Computed values

r2SCAN meta-GGA gives the (111) surface of NbCuAl2 [P4/mmm] a specific surface energy of 2.1 J m-2.
r2SCAN meta-GGA gives Ba2Zn(PO4)2 [P-3m1] an atomic volume of 16 A^3/atom.
r2SCAN+rVV10 gives SrLaTa2O3N3 [P1] a total magnetic moment per atom of 0.0 μB per atom.
r2SCAN meta-GGA predicts that Li2BaP2 [I4/mmm] has a D_calc of 3.54 g cm⁻³, an energy relative to competing phases of -22 meV per atom and a cohesive energy of 3.39 eV/atom.